Computed values

HfRhNiCu (Pmmm) (-1.6% biaxial strain in the (001) plane) was studied in WC, where its average volume per atom equals 13.4 Å³ per atom.
rhombohedral LiScO₂ (R3̄m, no. 166) was studied in HSE06 hybrid DFT, where its formation enthalpy equals -3.02 eV/atom.
Within DFT-LDA, orthorhombic Ir₂Nb₃Ti₃ (Pmm2, no. 25) (remark: doubtful: it includes the strain energy of another functional's geometry) is found to have a formation enthalpy of -0.52 eV/atom.
Within r2SCAN+SOC, tetragonal CuSn₂ (I4/mcm, no. 140) is found to have a formation enthalpy of 0.16 eV/atom.
Within r2SCAN meta-GGA, trigonal NbTiZr₂N₄ (P3m1, no. 156) is found to have a ρph(300 K) in the ab plane of 122.5 micro-ohm cm, a c-axis resistivity due to electron-phonon scattering at 300 K of 22.40 micro-ohm cm, an electron-phonon coupling constant λ of 0.653 and a mean free path of electrons at 300 K of 3.369 nm.
cubic GaZr₃ (Pm3̄n, no. 223) was studied in r2SCAN meta-GGA, where its formation enthalpy equals -0.33 eV/atom.
rhombohedral In₂ScLaO₆ (R3̄, no. 148) was studied in optPBE-vdW, where its incompressibility equals 117 GPa.
tetragonal CdNa₂SiSe₄ (I4̄2m, no. 121) was studied in GGA-PBEsol (remark: without LO-TO splitting), where its highest-frequency Γ mode without LO–TO splitting equals 396 1/cm.
Within GGA-PBEsol, Cd2Zn3Se5 (I-4m2) is found to have a formation enthalpy of -0.62 eV/atom.
YMg2SbO6 (R3) (on the lattice of YCd2SbO6) was studied in r2SCAN meta-GGA, where its calculated E_gap equals 3.44 eV.
Within WC, rhombohedral RhNaCl₆ (R3̄, no. 148) is found to have a formation enthalpy of -0.86 eV/atom.
orthorhombic CaK₂H₃F (Immm, no. 71) (+0.5% biaxial strain in the (001) plane) was studied in DD-r2SCANH, where its calculated direct gap Eg,dir equals 6.502 eV.
hexagonal W₃Ru₂C₂N₃ (P6̄m2, no. 187) was studied in MACE-MPA-0 (machine-learned potential), where its formation enthalpy equals 0.06 eV/atom.
Within PET-OMat-S (machine-learned potential), Li2Pb2Se3 (C2/m) is found to have an average volume per atom of 26.9 Å³ per atom.
Ag2PbSnCl6 (R3) was studied in HSE06 hybrid DFT, where its hole eff. mass (directional harmonic avg.) equals 2.022 m0.
Within r2SCAN meta-GGA, beta-TaNO (P2₁/c, no. 14) is found to have a formation enthalpy of -2.20 eV/atom.